Calculated properties

We ran ωB97M-V/SMD//B3LYP-D4 on H3PO4-assisted hydrolysis of the Si-O bond in the SiH(CH3)2-OSiH3 cluster model of a silylated oxide or low-k film, in aqueous solution (1 M etchant, 3 more waters treated explicitly, associative channel) (remark: this method missed its lab check) and found that its gas-phase electronic contribution to ΔG‡ at 25 °C is 37.6 kJ mol⁻¹, its implicit-solvent correction to the activation free energy at 25 °C is -0.6 kJ mol⁻¹, its ΔZPE term of the free-energy barrier ΔG‡ at 25 °C is 1.9 kJ mol⁻¹, its thermal enthalpy term in the activation free energy at 25 °C is -0.2 kJ mol⁻¹ and its ΔG‡ − ΔH‡ at 25 °C (entropic term, −TΔS‡) is 55.7 kJ mol⁻¹. When In–As oxidation by H2O2(aq) in InAs modeled as the In(OH)2(H2O)-AsH2 cluster (1 mol L⁻¹ etchant, stepwise oxidation mechanism, no extra explicit waters) is calculated with ωB97M-V/SMD//B3LYP-D4 (remark: this method missed its lab check; B3LYP-D4 and ωB97M-V disagree, so the saddle may be misplaced; probably too high, as this functional overestimates saddles with a long O-O bond; the metal has fewer neighbors than in many solids, so may react far more easily than its film; the metal may hold too few waters; ωB97M-V's barriers on metals are below measured ones), the gas-phase electronic contribution to ΔG‡ at 25 °C is 93.6 kJ mol⁻¹, the implicit-solvent correction to the activation free energy at 25 °C is 1.6 kJ mol⁻¹, the ΔZPE term of the free-energy barrier ΔG‡ at 25 °C is -3.8 kJ mol⁻¹, the thermal enthalpy term in the activation free energy at 25 °C is 3.3 kJ mol⁻¹ and the ΔG‡ − ΔH‡ at 25 °C (entropic term, −TΔS‡) is 33.2 kJ mol⁻¹. We ran ωB97M-V/SMD//B3LYP-D4 on the aqueous oxidation of the Ge-Si bond of GeH(OH)2-SiH3 (a cluster model of SiGe) by HO2⁻ (3 further explicit waters, etchant at 1 mol/L, multistep oxidation) (remark: this method missed its lab check; ωB97M-V's barriers for Ge and SiGe are far above those from measured etch rates) and found that its gas-phase electronic contribution to ΔG‡ at 25 °C is 51.9 kJ mol⁻¹, its implicit-solvent correction to the activation free energy at 25 °C is -10.1 kJ mol⁻¹, its ΔZPE term of the free-energy barrier ΔG‡ at 25 °C is -0.6 kJ mol⁻¹, its thermal enthalpy term in the activation free energy at 25 °C is -1.9 kJ mol⁻¹ and its ΔG‡ − ΔH‡ at 25 °C (entropic term, −TΔS‡) is 6.3 kJ mol⁻¹. We ran ωB97M-V/SMD//B3LYP-D4 on the Si-N bond-breaking reaction in wet etching of silicon nitride by aqueous F⁻ (cluster model Si(NH2)2(OH)-NHSiH3) (no explicit water beyond the model, etchant concentration 1 mol·L⁻¹, associative mechanism) (remark: this method missed its lab check; with so few waters the barrier may be far off; ωB97M-V's Si-N barriers are far below those from measured etch rates) and found that its gas-phase electronic contribution to ΔG‡ at 25 °C is 66.7 kJ mol⁻¹, its implicit-solvent correction to the activation free energy at 25 °C is 18.4 kJ mol⁻¹, its ΔZPE term of the free-energy barrier ΔG‡ at 25 °C is -9.5 kJ mol⁻¹, its thermal enthalpy term in the activation free energy at 25 °C is 0.3 kJ mol⁻¹ and its ΔG‡ − ΔH‡ at 25 °C (entropic term, −TΔS‡) is -3.5 kJ mol⁻¹.